First-principles data

When Gd–Ga co-doped polar o-phase ZrO2 (Pca2_1) with Gd on 6.25% and Ga on 6.25% of cation sites, compensated by vacancies on 3.12% of O sites (fully relaxed, one Zr28Gd2Ga2O62 special quasirandom structure (SQS), single-domain, x_1 along the long axis and x_3 along P, with P referenced to fluorite) is calculated with HSE (remark: not checked against measurements; uncertain, as one strain is very soft; functionals disagree widely), the piezoelectric charge constant d33 is 24.3 pm/V. We ran HSE on Hf0.5Zr0.5O2:Ca (Pca2₁, 3.12% cation-site substitution, 1.56% of O sites vacant for charge balance) (fully relaxed, one Zr16Hf15CaO63 special quasirandom structure (SQS), single-domain, x_1 along the long axis and x_3 along P, with P referenced to fluorite) (remark: not checked against measurements) and found that its piezoelectric charge constant d33 is -1.3 pm/V, its piezoelectric charge constant d31 is -3.3 pm/V, its piezoelectric charge constant d32 is -2.3 pm/V, its piezoelectric charge constant d15 is -3.4 pm/V, its piezoelectric charge constant d24 is 6.2 pm/V and its effective piezoelectric coefficient d33,f of a clamped film along c is -2.92 pm/V.